Calculated properties

Task: estimate the r2SCAN result for tetragonal Ta-Ru compound Ta3Ru (P4/mmm).
Answer: ρλ figure of merit along the worst transport axis 19.8 ×10⁻¹⁶ Ω m²

Task: estimate the r2SCAN result for monoclinic Ba-Rh-In compound Ba3RhIn2 (C2/c).
Answer: ρλ figure of merit along the worst transport axis 86.1 ×10⁻¹⁶ Ω m²